Computed values

Cd2HgZnS4 (R3m), under uniaxial strain of +1% in the [1-100] direction / HSE06 / calculated E_gap 1.55 eV
Mg2ScZrAu2Cu2 (P-4m2), on the lattice of Mg2ScZrAu2Ag2 / PBEsol / calculated E_gap 0.00 eV
Cu3Sn4 (C2/m) / HSE12 / calculated E_gap 0.00 eV
BeTe (P42/mnm), under uniaxial strain of -1% in the [110] direction / HSE06 / calculated E_gap 2.60 eV [lab value: unstrained BeTe (F-43m): band gap 2.8 eV (indirect)]
PdSi2 (I4/mcm), constrained to the CoSi2 lattice / HSE06 / calculated E_gap 0.00 eV
Ra2LaSbO6 (R-3), under uniaxial strain of -0.75% in the [11-20] direction / DD-r²SCANH / calculated E_gap 6.82 eV
Ba3Mg2Cu2As4 (P-3m1) / LDA / calculated E_gap 0.16 eV
Mg2Y2LuIn (P-3m1), +1.5% biaxial strain in the (0001) plane / rev-vdW-DF2 / calculated E_gap 0.00 eV
AuGaSe2 (C2) / LDA / calculated E_gap 1.32 eV
stannite BeCu2SnSe4 (I-42m) / PBE0-1/3 (remark: doubtful: the cell isn't fully relaxed) / calculated E_gap 2.05 eV
Cd3ZnS4 (I-42m) / r²SCAN+rVV10 / calculated E_gap 1.66 eV
As2SSe2 (R-3m), -3% biaxial strain in the (0001) plane / r²SCAN+D3(BJ) / calculated E_gap 0.74 eV [lab value: unstrained As2SSe2 (amorphous): optical gap 1.94 eV]
Ti3ZrC2As2 (P3m1), constrained to the Ti3TaC2As2 lattice / HSE06 / calculated E_gap 0.00 eV
NaNS3 (R-3c) / LDA / calculated E_gap 0.00 eV
Sr2AuN (R-3m) / r²SCAN0 / calculated E_gap 2.11 eV
YSc2Al3N6 (P3m1) / revPBE0 / calculated E_gap 1.79 eV